Computed values

| formula | space group | functional | result |
|---|---|---|---|
| As₂CaSrZn | Cmc2₁ | r²SCAN+rVV10 | rms displacement along one axis at 0 K (Sr) 0.046 Å; rms displacement along one axis at 0 K (Ca) 0.050 Å; rms displacement along one axis at 0 K (Zn) 0.048 Å; rms displacement along one axis at 0 K (As) 0.042 Å |
| Ag₂LaO₄ | C2/c | r²SCAN | rms displacement along one axis at 0 K (Ag) 0.035 Å; rms displacement along one axis at 0 K (La) 0.033 Å; rms displacement along one axis at 0 K (O) 0.058 Å |
| CrInMnS₄ | Imma | r²SCAN | rms displacement along one axis at 0 K (Mn) 0.047 Å; rms displacement along one axis at 0 K (In) 0.040 Å; rms displacement along one axis at 0 K (Cr) 0.042 Å; rms displacement along one axis at 0 K (S) 0.050 Å |
| As₂H₃LiO₇ | C2/m | r²SCAN | rms displacement along one axis at 0 K (Li) 0.087 Å; rms displacement along one axis at 0 K (H) 0.133 Å; rms displacement along one axis at 0 K (As) 0.037 Å; rms displacement along one axis at 0 K (O) 0.061 Å |
| K2LiCdCl5 | Cmc21 | r²SCAN+rVV10 | rms displacement along one axis at 0 K (K) 0.068 Å; rms displacement along one axis at 0 K (Li) 0.099 Å; rms displacement along one axis at 0 K (Cd) 0.047 Å; rms displacement along one axis at 0 K (Cl) 0.064 Å |
| INaO₃ | Pnma | r²SCAN | rms displacement along one axis at 0 K (Na) 0.066 Å; rms displacement along one axis at 0 K (I) 0.039 Å; rms displacement along one axis at 0 K (O) 0.067 Å |
| NaNd₂O₆Os | P2₁/c | r²SCAN | rms displacement along one axis at 0 K (Na) 0.055 Å; rms displacement along one axis at 0 K (Nd) 0.033 Å; rms displacement along one axis at 0 K (Os) 0.026 Å; rms displacement along one axis at 0 K (O) 0.057 Å |
| CoO₇P₂Sr | P2₁/c | r²SCAN+U | rms displacement along one axis at 0 K (Sr) 0.041 Å; rms displacement along one axis at 0 K (Co) 0.043 Å; rms displacement along one axis at 0 K (P) 0.040 Å; rms displacement along one axis at 0 K (O) 0.059 Å |
| BaO₃V | P1 | r²SCAN+U | rms displacement along one axis at 0 K (Ba) 0.036 Å; rms displacement along one axis at 0 K (V) 0.039 Å; rms displacement along one axis at 0 K (O) 0.057 Å |
| Bi₂Cu₂O₄Se₂Y | I4/mmm | r²SCAN+rVV10 | rms displacement along one axis at 0 K (Y) 0.036 Å; rms displacement along one axis at 0 K (Bi) 0.030 Å; rms displacement along one axis at 0 K (Cu) 0.050 Å; rms displacement along one axis at 0 K (O) 0.056 Å; rms displacement along one axis at 0 K (Se) 0.044 Å |
| SrAl2Se4 | Cccm | r²SCAN+rVV10 | rms displacement along one axis at 0 K (Sr) 0.048 Å; rms displacement along one axis at 0 K (Al) 0.052 Å; rms displacement along one axis at 0 K (Se) 0.045 Å |
| HfO₆PdSr₂ | P2₁/c | r²SCAN | rms displacement along one axis at 0 K (Sr) 0.041 Å; rms displacement along one axis at 0 K (Pd) 0.027 Å; rms displacement along one axis at 0 K (Hf) 0.027 Å; rms displacement along one axis at 0 K (O) 0.058 Å |
| FSSr | Cmce | r²SCAN | rms displacement along one axis at 0 K (Sr) 0.042 Å; rms displacement along one axis at 0 K (S) 0.056 Å; rms displacement along one axis at 0 K (F) 0.065 Å |
| AlO₃Si | P3̄1m | r²SCAN | rms displacement along one axis at 0 K (Al) 0.042 Å; rms displacement along one axis at 0 K (Si) 0.039 Å; rms displacement along one axis at 0 K (O) 0.049 Å |
| Tl2C2O4 | P21/c | r²SCAN+rVV10 | rms displacement along one axis at 0 K (Tl) 0.044 Å; rms displacement along one axis at 0 K (C) 0.059 Å; rms displacement along one axis at 0 K (O) 0.072 Å |
| RbAg2FeV2O8 | P-3 | r²SCAN+U | rms displacement along one axis at 0 K (Rb) 0.050 Å; rms displacement along one axis at 0 K (Ag) 0.047 Å; rms displacement along one axis at 0 K (Fe) 0.041 Å; rms displacement along one axis at 0 K (V) 0.039 Å; rms displacement along one axis at 0 K (O) 0.063 Å |